DFT results

With HSE06 (partly with r²SCAN force constants) + T-matrix and Boltzmann transport, we obtain for arsenic replacing indium (As_{In}) in GaInZnO4 (R3m) (ordered model, charge +2, no free-carrier scattering, 1e20 defects/cm³) (remark: the same calculation in r2SCAN missed its lab check on dopants that give free carriers; the defect's scattering is probably a little low; the real, disordered material conducts heat much less well) a lattice thermal conductivity along the c axis at 300 K of 15.4 W/m-K.
With HSE06 (partly with r²SCAN force constants) + T-matrix and Boltzmann transport, we obtain for La on Ga's site in wurtzite GaN (P63mc) (charge +1, 1 unpaired electron, no free-carrier scattering, 1e20 defects/cm³) (remark: the same calculation in r2SCAN missed its lab check on dopants that give free carriers; the defect's scattering is probably a little low; leaves out scattering by the defect's spin or reorientation; rough, as its electronic state depends on the k-points) an in-plane (⊥ c) lattice thermal conductivity at 300 K of 74.9 W/m-K and a lattice thermal conductivity along the c axis at 300 K of 72.7 W/m-K.
Calculations on rhodium replacing gallium (Rh_{Ga}) in β-Ga2O3 (C2/m) (octahedral Ga site, neutral, 1e20 defects/cm³, axes b < c < a) with HSE06 (partly with r²SCAN force constants) + T-matrix and Boltzmann transport (remark: the same calculation in r2SCAN missed its lab check) yield an a-axis phonon thermal conductivity at 300 K of 12.0 W/m-K, a κ_L along b at 300 K of 19.2 W/m-K and a lattice thermal conductivity perpendicular to the ab plane at 300 K of 16.1 W/m-K.
Calculations on Co on Al's site in wurtzite AlN (P63mc) (charge +1, 5 unpaired electrons, no free-carrier scattering, 1e20 defects/cm³, averaged over directions) with HSE06 (partly with r²SCAN force constants) + T-matrix and Boltzmann transport (remark: the same calculation in r2SCAN missed its lab check on dopants that give free carriers; the defect's scattering is probably a little low; leaves out scattering by the defect's spin or reorientation) yield a lattice thermal conductivity κ_L at 300 K including only the force-constant perturbation of the defect of 285 W/m-K.